Within r2SCAN, Ba4Ta6O19 (I23) is found to have a shear modulus G of 47 GPa and an E of 120 GPa.